Relaxed structures from a DFT study of these cases:
- an O vacancy with added H near the interface of SiO2 on Si(001)
- an O vacancy near the interface of SiO2 on Si(001)

They can include metastable forms and reference structures, such as a clean host or a free molecule. Learned potentials proposed many of the starting structures, and made any amorphous part.

A periodic cell (H7O85Si166, net moment 1 μB), relaxed in r2SCAN:
258
Lattice="12.1738 0 0 0 12.1738 0 -0.3008 0.1299 29.8115" pbc="T T T"
O 0.963 8.346 0.016
O 5.972 6.092 0.118
Si 9.374 11.285 0.102
O 3.814 1.409 0.221
Si 2.455 8.972 0.419
O 10.431 10.124 0.477
Si 2.264 0.942 0.551
Si 4.481 5.575 0.65
Si 11.725 7.697 0.647
Si 7.127 10.592 0.624
Si 5.288 1.95 0.713
Si 11.912 3.93 0.747
Si 7.457 6.645 0.687
Si 9.566 3.315 0.915
O 9.883 0.34 1.007
Si 2.326 11.001 1.694
Si 3.519 7.362 1.834
Si 6.121 0.099 1.924
Si 7.205 8.618 1.939
Si 10.909 9.459 1.923
Si 1.12 2.452 1.959
Si 8.417 4.994 2.049
Si 12.106 5.888 1.996
Si 4.819 3.759 2.084
Si 9.667 1.415 2.227
Si 5.33 8.028 3.248
Si 0.518 10.432 3.172
Si 4.183 11.574 3.151
Si 2.921 3.154 3.328
Si 1.771 6.655 3.27
Si 9.045 9.111 3.333
Si 7.81 0.701 3.438
Si 6.647 4.3 3.418
Si 10.254 5.57 3.4
Si 11.588 1.794 3.457
Si 1.129 8.562 4.55
Si 3.553 1.231 4.568
Si 5.997 6.194 4.648
Si 4.757 9.818 4.636
Si 10.881 3.689 4.701
Si 2.368 4.93 4.732
Si 8.447 10.974 4.675
Si -0.043 12.121 4.731
Si 7.21 2.493 4.792
Si 9.658 7.36 4.766
Si 1.788 0.615 6.023
Si 5.34 1.84 6.025
Si 4.209 5.536 6.045
Si 11.529 7.979 6.026
Si 2.936 9.164 5.978
Si 6.602 10.375 6.017
Si 9.07 3.077 6.084
Si 0.526 4.312 6.055
Si 7.807 6.744 6.063
Si 10.267 11.563 6.053
Si 9.675 1.232 7.404
Si 1.15 2.458 7.373
Si 4.783 3.68 7.385
Si 8.435 4.908 7.416
Si -0.068 6.14 7.396
Si 3.573 7.359 7.382
Si 7.211 8.564 7.414
Si 10.886 9.761 7.425
Si 2.365 10.971 7.386
Si 5.994 12.198 7.383
Si 7.83 0.635 8.739
Si 11.503 1.854 8.748
Si 2.966 3.076 8.743
Si 6.607 4.271 8.761
Si 10.277 5.52 8.752
Si 1.761 6.725 8.751
Si 5.395 7.937 8.77
Si 9.05 9.142 8.775
Si 0.54 10.393 8.762
Si 4.182 11.57 8.751
Si -0.066 0.049 10.122
Si 3.572 1.24 10.093
Si 7.239 2.454 10.116
Si 10.905 3.689 10.108
Si 2.382 4.896 10.113
Si 5.993 6.09 10.134
Si 9.644 7.301 10.138
Si 1.134 8.547 10.096
Si 4.792 9.761 10.12
Si 8.443 10.991 10.104
Si 2.96 9.126 11.45
Si 1.76 0.647 11.483
Si 5.401 1.835 11.45
Si 9.071 3.093 11.466
Si 0.579 4.267 11.472
Si 4.179 5.486 11.524
Si 7.822 6.67 11.509
Si 11.489 7.919 11.455
Si 6.619 10.383 11.465
Si 10.268 11.613 11.459
Si 9.688 1.284 12.82
Si -0.019 6.095 12.804
Si 7.196 8.536 12.793
Si 10.841 9.752 12.772
Si 2.342 10.947 12.776
Si 6.005 12.208 12.829
Si 1.203 2.47 12.887
Si 4.816 3.626 12.854
Si 8.452 4.853 12.916
Si 3.545 7.335 12.863
Si 8.999 9.18 14.124
Si 0.51 10.3 14.095
Si 4.155 11.53 14.137
Si 7.839 0.727 14.16
Si 11.514 1.878 14.199
Si 10.369 5.503 14.17
Si 5.39 7.956 14.179
Si 3.062 2.993 14.292
Si 6.59 4.205 14.283
Si 1.747 6.68 14.255
Si 9.728 7.379 15.435
Si 8.383 11.049 15.441
Si -0.088 12.132 15.417
Si 5.993 6.137 15.506
Si 3.609 1.079 15.631
Si 10.949 3.699 15.6
Si 2.514 4.873 15.608
Si 1.06 8.521 15.572
Si 4.788 9.759 15.562
Si 7.164 2.368 15.748
Si 7.967 6.548 16.665
Si 10.295 11.418 16.728
Si 1.792 0.074 16.798
Si 8.933 3.516 16.85
Si 2.845 9.323 16.832
Si 6.461 10.9 16.788
Si 0.686 4.305 16.923
Si 11.253 8.434 16.895
Si 5.555 1.022 17.009
Si 4.316 5.544 17.027
O 8.335 5.021 17.141
O 10.746 9.935 17.261
O 2.338 10.796 17.327
O 0.392 5.756 17.605
H 4.802 4.316 17.726
H 10.053 0.127 17.899
O 7.873 7.578 17.929
O 1.27 0.737 18.189
O 1.034 3.326 18.185
O 3.082 8.394 18.179
O 6.921 10.123 18.177
O 9.354 3.025 18.358
O 11.322 7.809 18.403
Si 4.16 7.27 18.666
Si 7.051 8.639 18.819
Si 11.711 6.316 18.855
Si 1.586 2.067 19.031
O 10.387 5.421 19.034
O 5.555 8.047 18.957
Si 4.606 1.322 19.204
O 3.197 2.172 19.224
Si 9.689 4.065 19.562
O 4.315 12 19.806
O 5.614 2.106 20.202
O 0.439 6.327 20.176
O 3.755 6.688 20.152
O 7.837 8.769 20.221
O 8.322 4.473 20.289
O 0.784 1.934 20.428
O 10.733 3.357 20.54
H 2.124 10.989 20.604
O 6.117 5.716 20.862
O 7.991 1.416 21.073
H 2.453 7.945 21.083
O 8.736 11.1 21.109
Si 3.453 11.383 21.062
O 10.594 0.825 21.17
Si 11.554 2.142 21.198
Si 4.734 6.341 21.421
Si 6.547 1.985 21.519
Si 7.322 4.834 21.482
Si 8.127 9.666 21.535
Si 9.104 0.394 21.655
Si 0.569 6.953 21.657
O 1.758 8.041 21.742
O 4.21 10.1 21.696
O 6.731 3.472 22.128
O 11.362 7.681 22.054
O 3.333 0.36 22.202
O 5.074 7.697 22.224
O 4.011 5.238 22.349
O 6.729 9.815 22.321
O 9.188 8.99 22.529
O 5.848 1.042 22.646
O 8.1 5.649 22.623
O 0.799 5.693 22.642
Si 5.241 9.262 22.603
O 11.857 2.591 22.719
H 10.22 4.513 22.944
Si 4.322 1.131 23.217
O 3.91 2.687 23.199
Si 10.419 8.23 23.227
O 8.981 0.462 23.27
Si 3.861 4.234 23.611
Si 10.991 3.552 23.721
Si 8.308 6.315 24.086
O 9.791 7.01 24.105
Si 1.05 5.309 24.184
O 11.291 9.174 24.223
O 4.987 9.448 24.2
O 2.429 4.494 24.301
O 11.246 0.331 24.485
Si 9.783 1.006 24.559
O 9.962 2.613 24.555
O 4.214 0.447 24.689
O -0.147 4.338 24.695
O 5.018 4.541 24.715
O 1.646 12.057 24.955
O 1.113 6.66 25.055
O 4.797 7.084 25.167
O 8.3 5.183 25.269
Si 5.415 8.545 25.48
Si 0.174 12.219 25.613
O 7.036 8.548 25.678
Si 3.038 0.133 25.759
Si 11.165 9.414 25.83
O 9.025 0.586 25.906
Si 4.903 5.648 25.894
O 9.569 9.456 26.082
O 11.895 10.798 26.29
Si 1.084 7.39 26.494
O 2.237 8.527 26.512
O 0.277 1.363 26.592
O 11.841 8.173 26.642
O 2.88 1.431 26.727
Si 8.07 9.33 26.657
O 3.231 11.032 26.729
Si 7.7 5.111 26.772
O 3.609 5.296 26.769
O 6.215 5.752 26.824
O 7.464 10.822 26.816
O 4.783 9.032 26.89
O 7.458 3.579 27.2
Si 8.278 12.169 27.19
Si 3.278 9.509 27.261
Si 1.534 1.958 27.472
O 1.72 3.577 27.642
O 1.333 6.236 27.626
O 7.252 1.068 27.806
Si 2.434 5.039 27.836
O 8.692 5.931 27.764
O 8.188 8.547 28.065
O 9.339 11.777 28.349
Si 7.275 2.557 28.43
Si 8.727 7.196 28.809
O 1.267 1.225 28.895
O 2.994 9.413 28.852
H -0.17 4.297 29.147
H 6.034 10.5 29.197
O 5.882 2.664 29.263
O 3.145 5.184 29.288
O 10.263 7.437 29.336
O 8.557 2.835 29.367

A periodic cell (H7O85Si166, charge -1), relaxed in r2SCAN:
258
Lattice="12.1738 0 0 0 12.1738 0 -0.3008 0.1299 29.8115" pbc="T T T"
O 5.979 6.075 0.067
Si 9.352 11.25 0.128
O 3.796 1.406 0.17
Si 2.453 8.958 0.418
O 10.416 10.092 0.474
Si 2.253 0.933 0.55
Si 4.494 5.571 0.647
Si 11.734 7.686 0.627
Si 7.108 10.579 0.639
Si 5.267 1.932 0.698
Si 11.904 3.909 0.734
Si 7.455 6.622 0.685
Si 9.556 3.295 0.89
O 9.885 0.331 0.976
Si 2.316 10.992 1.682
Si 3.521 7.353 1.827
Si 6.104 0.096 1.926
Si 7.199 8.599 1.932
Si 10.913 9.432 1.925
Si 1.12 2.443 1.955
Si 8.415 4.971 2.04
Si 12.107 5.875 1.971
Si 4.818 3.749 2.068
Si 9.662 1.405 2.207
Si 4.167 11.569 3.147
Si 5.326 8.015 3.243
Si 0.512 10.422 3.163
Si 2.921 3.146 3.317
Si 1.761 6.649 3.253
Si 9.041 9.097 3.327
Si 7.809 0.697 3.426
Si 11.578 1.791 3.446
Si 6.642 4.294 3.412
Si 10.256 5.559 3.383
Si 1.128 8.555 4.543
Si 3.55 1.229 4.568
Si 5.996 6.189 4.649
Si 4.756 9.812 4.635
Si 10.886 3.685 4.694
Si 2.368 4.926 4.723
Si 8.442 10.968 4.667
Si -0.045 12.118 4.722
Si 7.212 2.488 4.79
Si 9.655 7.348 4.758
Si 1.784 0.616 6.021
Si 5.342 1.837 6.026
Si 4.204 5.535 6.043
Si 11.527 7.976 6.021
Si 2.935 9.159 5.978
Si 6.599 10.371 6.016
Si 10.265 11.562 6.048
Si 9.071 3.079 6.081
Si 0.53 4.311 6.056
Si 7.807 6.737 6.065
Si 9.676 1.234 7.399
Si 1.154 2.46 7.373
Si 4.785 3.683 7.376
Si 8.439 4.908 7.417
Si -0.064 6.144 7.392
Si 3.576 7.361 7.377
Si 7.212 8.565 7.408
Si 10.886 9.76 7.421
Si 2.367 10.972 7.375
Si 5.999 12.199 7.379
Si 7.833 0.638 8.74
Si 11.503 1.86 8.748
Si 2.97 3.08 8.743
Si 1.761 6.733 8.748
Si 4.182 11.576 8.744
Si 6.608 4.275 8.757
Si 10.281 5.523 8.753
Si 5.397 7.939 8.767
Si 9.049 9.146 8.775
Si 0.542 10.397 8.757
Si -0.062 0.054 10.123
Si 3.577 1.247 10.099
Si 7.243 2.462 10.12
Si 10.91 3.697 10.112
Si 2.385 4.906 10.115
Si 5.998 6.096 10.139
Si 9.649 7.306 10.139
Si 1.136 8.555 10.1
Si 4.796 9.768 10.121
Si 8.447 10.996 10.109
Si 1.764 0.658 11.485
Si 5.406 1.843 11.454
Si 9.074 3.101 11.467
Si 0.582 4.276 11.473
Si 4.183 5.495 11.527
Si 7.825 6.678 11.512
Si 11.492 7.928 11.457
Si 2.966 9.138 11.454
Si 6.621 10.394 11.469
Si 10.273 11.621 11.46
Si 9.695 1.294 12.822
Si 4.823 3.637 12.849
Si -0.012 6.108 12.808
Si 7.2 8.545 12.795
Si 10.846 9.763 12.78
Si 2.349 10.962 12.779
Si 6.013 12.222 12.835
Si 1.206 2.483 12.89
Si 8.464 4.866 12.919
Si 3.555 7.346 12.865
Si 9.001 9.192 14.136
Si 0.515 10.323 14.105
Si 4.16 11.549 14.147
Si 7.848 0.738 14.175
Si 11.521 1.888 14.21
Si 10.376 5.52 14.185
Si 5.397 7.972 14.19
Si 3.069 3.002 14.293
Si 6.598 4.217 14.283
Si 1.754 6.697 14.262
Si -0.086 12.15 15.436
Si 6.012 6.148 15.508
Si 9.741 7.398 15.455
Si 8.386 11.059 15.457
Si 3.6 1.101 15.647
Si 10.953 3.711 15.606
Si 2.527 4.887 15.601
Si 1.072 8.547 15.575
Si 4.792 9.781 15.575
Si 7.179 2.386 15.758
Si 7.98 6.557 16.673
Si 10.294 11.434 16.736
Si 1.784 0.095 16.824
Si 2.846 9.365 16.838
Si 6.461 10.919 16.801
Si 8.942 3.538 16.86
Si 0.697 4.317 16.902
Si 11.27 8.475 16.896
Si 5.561 1.041 17.005
Si 4.327 5.563 17.02
O 8.359 5.045 17.207
O 10.753 9.963 17.309
O 2.334 10.823 17.381
O 0.413 5.769 17.603
H 4.812 4.369 17.781
H 10.047 0.144 17.91
O 7.869 7.582 17.952
O 1.26 0.758 18.236
O 1.028 3.365 18.209
O 3.089 8.439 18.198
O 6.915 10.139 18.207
O 9.363 3.068 18.401
O 11.372 7.849 18.418
Si 4.158 7.296 18.643
Si 11.753 6.354 18.837
Si 7.046 8.649 18.821
Si 1.571 2.104 19.042
O 5.556 8.051 19.009
O 10.427 5.476 19.081
Si 4.599 1.362 19.182
O 3.176 2.192 19.289
Si 9.673 4.145 19.56
O 4.345 12.039 19.823
O 3.723 6.712 20.134
O 5.6 2.16 20.204
O 0.49 6.351 20.169
O 7.845 8.769 20.234
O 8.327 4.604 20.314
O 0.734 2.028 20.451
H 2.128 11.006 20.55
O 10.629 3.441 20.652
O 6.062 5.708 20.897
Si 3.451 11.397 21.029
O 7.958 1.357 21.055
H 2.431 7.995 21.117
O 10.583 0.878 21.221
Si 11.502 2.216 21.195
O 8.812 11.058 21.194
Si 4.672 6.367 21.406
Si 6.534 1.979 21.499
Si 7.279 4.853 21.478
Si 0.56 6.962 21.646
Si 8.115 9.642 21.554
Si 9.097 0.39 21.667
O 4.185 10.102 21.675
O 1.817 7.948 21.859
O 11.363 7.763 21.969
O 6.8 3.455 22.132
O 3.3 0.343 22.201
O 5.058 7.704 22.222
O 3.925 5.26 22.32
O 6.707 9.838 22.311
O 5.822 1.061 22.637
O 9.112 8.901 22.591
Si 5.217 9.274 22.584
O 11.794 2.706 22.744
O 0.614 5.698 22.672
O 7.977 5.706 22.699
O 3.854 2.687 23.148
Si 4.291 1.133 23.194
Si 10.44 8.241 23.184
O 8.961 0.512 23.284
H 10.021 4.545 23.313
Si 3.807 4.232 23.561
Si 11.049 3.453 23.931
Si 8.987 5.661 23.919
O 9.951 6.912 24.044
Si 1.029 5.357 24.186
O 11.287 9.166 24.204
O 4.966 9.453 24.183
O 2.363 4.479 24.251
O 11.272 0.338 24.456
Si 9.779 0.93 24.595
O 4.98 4.525 24.643
O 4.206 0.466 24.672
O 9.966 2.565 24.682
O -0.182 4.402 24.789
O 1.136 6.706 25.028
O 1.658 12.014 24.969
O 4.777 7.07 25.111
O 8.449 5.07 25.275
Si 5.411 8.523 25.439
O 7.042 8.485 25.575
Si 0.187 12.208 25.612
Si 3.057 0.12 25.763
Si 4.913 5.632 25.829
Si 11.153 9.4 25.821
O 9.046 0.476 25.92
O 9.555 9.4 26.033
O 11.857 10.799 26.271
Si 1.117 7.414 26.491
O 2.256 8.556 26.49
O 0.287 1.377 26.552
O 11.856 8.17 26.617
Si 8.048 9.26 26.603
O 2.881 1.421 26.715
O 3.65 5.27 26.74
O 6.287 5.741 26.66
O 3.297 11.024 26.72
Si 7.74 5.059 26.767
O 7.441 10.754 26.767
O 4.81 8.994 26.866
O 7.435 3.538 27.163
Si 8.247 12.089 27.203
Si 3.319 9.502 27.269
Si 1.543 1.955 27.474
O 1.737 3.577 27.594
O 1.372 6.229 27.575
O 7.237 1.033 27.75
O 8.718 5.888 27.739
Si 2.468 5.029 27.819
O 8.158 8.466 27.994
Si 7.257 2.512 28.413
O 9.3 11.701 28.351
Si 8.731 7.163 28.808
O 3.016 9.394 28.842
O 1.252 1.217 28.874
H -0.174 4.269 29.13
O 5.858 2.621 29.218
H 6.05 10.504 29.183
O 8.543 2.811 29.324
O 3.167 5.183 29.257
O 10.271 7.441 29.286
O 0.667 8.461 29.772

A periodic cell (H7O85Si166, charge -1), relaxed in r2SCAN:
258
Lattice="12.1738 0 0 0 12.1738 0 -0.3008 0.1299 29.8115" pbc="T T T"
O 0.963 8.347 0.026
O 5.968 6.092 0.124
Si 9.387 11.298 0.101
O 3.823 1.416 0.219
Si 2.454 8.978 0.42
Si 2.274 0.946 0.546
O 10.439 10.128 0.468
Si 7.139 10.598 0.618
Si 5.299 1.962 0.703
Si 11.915 3.937 0.75
Si 4.478 5.575 0.651
Si 7.461 6.641 0.675
Si 11.727 7.695 0.653
Si 9.569 3.319 0.918
O 9.9 0.332 1.035
Si 2.33 11.007 1.695
Si 3.522 7.367 1.833
Si 6.128 0.107 1.916
Si 7.21 8.618 1.928
Si 10.91 9.465 1.918
Si 1.125 2.455 1.955
Si 12.112 5.891 2.005
Si 4.823 3.762 2.086
Si 8.419 4.998 2.05
Si 9.672 1.423 2.235
Si 4.19 11.579 3.146
Si 5.336 8.031 3.242
Si 0.519 10.437 3.169
Si 2.925 3.155 3.326
Si 1.776 6.659 3.272
Si 9.045 9.115 3.327
Si 7.812 0.706 3.438
Si 6.651 4.303 3.419
Si 10.256 5.573 3.402
Si 11.594 1.802 3.46
Si 1.13 8.566 4.548
Si 3.556 1.232 4.567
Si 6 6.198 4.646
Si 4.761 9.821 4.632
Si 10.884 3.693 4.704
Si 2.372 4.931 4.732
Si 8.447 10.976 4.672
Si -0.042 12.124 4.73
Si 7.211 2.496 4.794
Si 9.659 7.366 4.763
Si 1.791 0.615 6.021
Si 5.341 1.84 6.026
Si 4.212 5.537 6.043
Si 11.53 7.981 6.024
Si 2.939 9.166 5.974
Si 6.604 10.375 6.015
Si 9.073 3.078 6.085
Si 0.53 4.314 6.056
Si 7.81 6.745 6.062
Si 10.268 11.564 6.051
Si 9.676 1.232 7.404
Si 1.152 2.458 7.372
Si 4.785 3.681 7.384
Si 8.436 4.908 7.415
Si -0.067 6.143 7.395
Si 3.574 7.36 7.378
Si 7.211 8.564 7.412
Si 10.887 9.762 7.423
Si 2.367 10.971 7.383
Si 5.995 12.198 7.381
Si 7.831 0.633 8.739
Si 11.504 1.853 8.747
Si 2.967 3.074 8.743
Si 1.763 6.725 8.748
Si 4.184 11.568 8.748
Si 6.609 4.269 8.76
Si 10.279 5.519 8.75
Si 5.395 7.935 8.768
Si 9.051 9.14 8.773
Si 0.542 10.393 8.759
Si -0.065 0.046 10.121
Si 3.573 1.237 10.093
Si 7.238 2.452 10.117
Si 10.906 3.687 10.106
Si 2.381 4.894 10.112
Si 5.991 6.087 10.133
Si 9.644 7.298 10.136
Si 1.135 8.546 10.093
Si 4.792 9.758 10.119
Si 8.443 10.988 10.104
Si 2.96 9.122 11.449
Si 1.762 0.642 11.482
Si 5.4 1.831 11.452
Si 9.072 3.089 11.463
Si 0.579 4.263 11.47
Si 4.178 5.481 11.524
Si 7.821 6.666 11.506
Si 11.49 7.916 11.451
Si 6.619 10.379 11.463
Si 10.269 11.608 11.457
Si 9.687 1.278 12.815
Si -0.018 6.093 12.799
Si 7.195 8.53 12.791
Si 10.841 9.746 12.771
Si 2.341 10.94 12.776
Si 6.003 12.202 12.828
Si 1.205 2.464 12.884
Si 4.812 3.622 12.855
Si 8.45 4.848 12.912
Si 3.545 7.33 12.862
Si 8.999 9.172 14.123
Si 0.509 10.291 14.098
Si 4.153 11.522 14.137
Si 7.838 0.72 14.157
Si 11.516 1.869 14.192
Si 10.367 5.5 14.162
Si 5.39 7.948 14.179
Si 3.057 2.989 14.297
Si 6.589 4.198 14.282
Si 1.746 6.674 14.254
Si 9.725 7.371 15.434
Si 8.383 11.042 15.436
Si -0.09 12.124 15.417
Si 5.992 6.128 15.505
Si 3.605 1.07 15.631
Si 10.949 3.693 15.581
Si 2.508 4.871 15.612
Si 1.058 8.511 15.576
Si 4.786 9.75 15.561
Si 7.161 2.356 15.745
Si 7.966 6.536 16.666
Si 10.293 11.407 16.728
Si 8.94 3.502 16.833
Si 2.846 9.308 16.836
Si 6.46 10.891 16.783
Si 1.79 12.234 16.8
Si 0.672 4.3 16.918
Si 11.249 8.42 16.9
Si 5.549 1.011 17.009
Si 4.316 5.536 17.027
O 8.336 5.005 17.123
O 10.747 9.924 17.257
O 2.337 10.781 17.325
O 0.36 5.736 17.617
H 4.803 4.301 17.713
H 10.051 0.114 17.899
O 7.874 7.564 17.93
O 1.263 0.717 18.191
O 1.024 3.303 18.161
O 3.083 8.374 18.177
O 6.929 10.111 18.163
O 9.39 3.003 18.325
O 11.307 7.794 18.406
Si 4.168 7.256 18.673
Si 7.057 8.631 18.822
Si 11.678 6.297 18.871
O 5.557 8.048 18.945
Si 1.57 2.054 19.026
O 10.345 5.416 19.04
Si 4.587 1.308 19.202
O 3.182 2.165 19.213
Si 9.655 4.045 19.552
O 4.285 11.989 19.799
O 3.777 6.658 20.148
O 5.604 2.089 20.185
O 8.239 4.398 20.201
O 0.402 6.299 20.19
O 7.845 8.776 20.214
O 0.757 1.937 20.413
O 10.699 3.356 20.546
H 2.119 10.972 20.638
O 6.17 5.783 20.908
O 7.987 1.464 21.084
H 2.462 7.879 21.105
O 8.665 11.143 21.069
Si 3.444 11.394 21.084
O 10.575 0.824 21.161
Si 11.531 2.144 21.198
Si 4.756 6.35 21.44
Si 6.529 2.007 21.513
Si 7.358 4.832 21.48
Si 8.132 9.684 21.528
Si 9.079 0.41 21.648
Si 0.546 6.94 21.67
O 1.729 8.038 21.709
O 4.228 10.156 21.756
O 6.667 3.496 22.105
O 11.349 7.656 22.086
O 3.31 0.406 22.185
O 4.986 7.733 22.221
O 4.031 5.231 22.346
O 6.738 9.797 22.323
O 9.262 9.091 22.482
O 5.834 1.048 22.633
O 8.289 5.518 22.564
O 0.822 5.681 22.646
Si 5.248 9.269 22.634
O 11.856 2.583 22.714
H 10.275 4.549 22.95
Si 4.314 1.144 23.214
O 3.909 2.699 23.225
Si 10.381 8.219 23.246
O 8.975 0.461 23.266
Si 3.885 4.251 23.625
Si 11.004 3.565 23.722
Si 8.113 6.39 23.999
O 9.677 7.059 24.098
Si 1.063 5.307 24.192
O 11.285 9.156 24.24
O 5.014 9.449 24.232
O 2.459 4.524 24.321
O 11.238 0.322 24.486
Si 9.781 1.014 24.55
O 9.972 2.616 24.545
O 4.206 0.438 24.676
O -0.106 4.307 24.706
O 5.037 4.552 24.727
O 1.639 12.066 24.941
O 1.101 6.663 25.059
O 8.298 5.205 25.222
O 4.737 7.102 25.232
Si 5.424 8.538 25.512
Si 0.169 12.211 25.609
Si 3.029 0.136 25.747
O 7.027 8.566 25.768
Si 11.162 9.405 25.837
O 9.024 0.601 25.902
Si 4.921 5.653 25.912
O 9.574 9.486 26.122
O -0.266 10.79 26.291
Si 1.08 7.39 26.497
O 2.228 8.532 26.52
O 0.273 1.353 26.595
O 2.877 1.438 26.713
Si 7.727 5.139 26.71
O 11.839 8.171 26.666
Si 8.079 9.351 26.701
O 3.207 11.043 26.729
O 3.638 5.253 26.797
O 6.229 5.763 26.84
O 4.775 9.058 26.913
O 7.476 10.847 26.86
O 7.486 3.611 27.198
Si 8.288 12.199 27.197
Si 3.268 9.519 27.26
Si 1.531 1.955 27.465
O 1.349 6.232 27.625
O 1.713 3.572 27.654
O 8.706 5.958 27.738
O 7.257 1.098 27.806
Si 2.442 5.03 27.838
O 8.218 8.586 28.122
Si 7.284 2.592 28.416
O 9.356 11.829 28.362
Si 8.737 7.195 28.798
O 1.277 1.218 28.891
O 2.981 9.432 28.856
H -0.168 4.308 29.151
H 6.04 10.511 29.195
O 5.889 2.689 29.261
O 3.131 5.179 29.305
O 8.56 2.84 29.375
O 10.269 7.419 29.352
